With DFT-r2SCAN, we obtain for Zn<sub>3</sub>InScO<sub>6</sub> [R3m] a density of 5.505 g/cm³, a mean distance to the nearest neighbour of 1.989 Å, a lattice constant a of 3.357 Å, a lattice constant c of 41.91 Å and a mean distance from the Sc site to its 5 nearest neighbours of 2.013 Å.
Calculations on MoGeSi [P4/mmm] with DFT-PBEsol yield a density of 7.738 g/cm³, a mean distance to the nearest neighbour of 2.619 Å, a lattice constant a of 3.246 Å, a lattice constant c of 8.009 Å and a mean distance from the Mo site to its 10 nearest neighbours of 2.653 Å.